Computed values

According to DFT-PBE, tetragonal Nb4C5 (niobium carbide) (space group I4/m) has a formation energy from the elements of -0.09 eV/atom. According to DFT-r2SCAN, tetragonal bismuth oxytelluride (space group I4/mmm) has a formation energy from the elements of -0.98 eV/atom. According to DFT-PBE, Sr2ZrO4 (space group Pbam) has a formation energy from the elements of -3.13 eV/atom. At the DFT (LDA) level, rhombohedral B2CSe (space group R3m) (remark: doubtful: it includes the strain energy of another functional's geometry) shows a formation energy from the elements of 0.25 eV/atom. At the PBE+D3(BJ) level, VSnSe4 (space group P2/m) shows a formation energy from the elements of -0.45 eV/atom. At the DFT-PBEsol level, tetragonal BaTe2S (space group P-42_1m) shows a formation energy from the elements of -0.86 eV/atom. According to PBE+D3(BJ), Hf3ZrS4Te4 (space group Cm) has a formation energy from the elements of -1.24 eV/atom. At the r2SCAN+D3(BJ)-ATM level, a sheet of TaSnS4 (space group P2/m) (1 layer) shows a formation energy from the elements of -0.81 eV/atom.